Computed values

Q: What does GGA-PBEsol give for O segregant at the Σ11 (113)[1-10] STGB in fcc Ag (1 solute atom per 0.70 nm²) (remark: only its sign in r2SCAN was checked against measurements)?
A: The Rice-Wang strengthening energy per solute atom (positive = strengthening, negative = embrittling), solute in its most stable site on either fracture surface is -0.58 eV.

Q: What does B2GP-PLYP-D3(BJ)//ωB97X-D3(BJ) give for the gas-phase dissociative ionization e⁻ + CrCp(CO)(NO) → CrCp(NO)⁺ + CO + 2 e⁻ (remark: not checked against measurements; a ground state's spin is unsure)?
A: The reaction threshold energy from thermochemistry at 0 K is 7.94 eV.

Task: estimate the HSE06 on r2SCAN geometries result for an O atom (bonded to 3 In and 1 Ga at 1.98 to 2.37 Å) in amorphous In-Ga oxide (In:Ga = 1:2) (defect-free, quenched sample 7) (remark: such values missed their lab check; a learned potential made the glass).
Answer: ¹⁷O C_Q 3.37 MHz

Task: estimate the transition-state theory on PBEsol with r2SCAN+rVV10's prefactor result for a single Co adatom on Ta(110) with Ir in a quarter of its top layer (remark: not checked against measurements; the added element's arrangement is assumed).
Answer: per-path rate constant for hopping in the lowest-barrier direction at 25 °C 0.20 s⁻¹, per-path rate constant for hopping in the lowest-barrier direction at 100 °C 99 s⁻¹, per-path rate constant for hopping in the lowest-barrier direction at 250 °C 110000 s⁻¹ and per-path rate constant for hopping in the lowest-barrier direction at 400 °C 5.7e+06 s⁻¹

Task: estimate the r2SCAN ΔSCF on r2SCAN+rVV10 geometries result for an F atom (in CF; bonded to C) of reacted CF2 (split into CHFO (with OH from the slab, on Zr) and F (on Zr)) on hydroxylated (-111) face of monoclinic-phase ZrO2 bearing 4.5 bridging OH groups per square nanometer (0.75 nm⁻² coverage) (remark: its lab check passed, but had no case like this; other products may be lower; less sure, as electrons probably drifted into a level that the hole pulls down).
Answer: binding energy E_b of the fluorine 1s level with respect to the vacuum level of the surface without adsorbates (calibrated to one measured line) 693.42 eV

Task: estimate the harmonic transition-state theory on rev-vdW-DF2 result for AlH2(C5H5)(ads) → AlH(C5H5)(ads) + H(ads) on RuAl(110) with mixed Al/Ru termination (remark: this method missed its lab check on barriers).
Answer: log10 of the reaction probability per incident gas molecule at 300 °C 0.0

Task: estimate the r2SCAN meta-GGA result for a Si-site vacancy with H added, near the interface of SiO2 on the polar faces of 4H-SiC (4H-SiC(0001) Si-face/SiO2, interface no. 1, 0.7 Å on the semiconductor side) (remark: one site in one model; the passivant doesn't stay bonded at the defect; the defect moves or rebonds away from this site; includes a wider rearrangement of the stack; its depth differs with its charge; the same calculation in HSE06 missed its lab check).
Answer: ε(+3/0) − E_VBM, 4H-SiC 0.52 eV

Task: estimate the HSE06 on r2SCAN geometries result for an In atom (bonded to 5 O at 2.09 to 2.27 Å) in a-In–Ga–Zn–O with cation ratio In:Ga:Zn = 5:1:6 (melt-quench model no. 7, without defects) (remark: such values missed their lab check, which had only other elements; a learned potential made the glass).
Answer: C_Q (e²qQ/h) of ¹¹⁵In -181 MHz

Task: estimate the r2SCAN on r2SCAN+rVV10 geometries result for 2H-phase MoTe2 (P63/mmc) with 1.56% Br-for-Te substitution (dopant concentration 4.1×10²⁰ cm⁻³) (bulk, neutral dopants in a periodic supercell, pristine r2SCAN+rVV10 lattice constants, 3m site symmetry) (remark: the same calculation in HSE06 missed its lab check; another form is close in energy, and other methods may prefer it).
Answer: spin-orbit-induced relative change in m*_opt of the undoped host at equivalent rigid-band electron doping 2 %

Task: estimate the r2SCAN+rVV10 result for one N atom on suspended single-layer hexagonal BN containing a one-ring (six-atom) vacancy with 6 edge atoms each passivated by a single H (remark: barely checked against measurements; a lower state that displaces an atom of the sheet isn't counted).
Answer: binding energy at the most stable site (relative to the free atom, positive if bound) 0.72 eV, E(adsorbed) − E(sheet) − ½E(N2), deepest site 4.06 eV and ΔE vs a pristine-sheet adatom (deepest site) -0.54 eV

Task: estimate the r2SCAN meta-GGA result for Al-site Co (Co_{Al}) in rhombohedral perovskite LaAlO3 (N↑ − N↓ equivalent to 3 μB at q = -1 and 2 μB at q = -2) (remark: such values missed their lab check).
Answer: 0 K emission peak width (FWHM) for capture of a VBM hole by the -2 charge state 0.48 eV

Q: What does r2SCAN meta-GGA give for an In atom (bonded to 6 O; 3.01 Å from the defect) at interstitial H (charge +1; as a hydroxyl; nearest metals Ga at 2.3 Å, In at 2.4 Å, Ga at 2.6 Å, In at 3.0 Å and In at 3.4 Å) in a-InGaO (In:Ga = 2:1) (remark: not checked against measurements; a learned potential made the glass; without the cell's charged background, about 0.2 eV higher per unit of positive charge; with the core hole its sign may differ)?
A: The initial-state In 1s core-level binding energy shift relative to the In average in the defect-free film is -0.37 eV and the defect-induced initial-state shift in the In 1s binding energy of the same atom is 0.09 eV.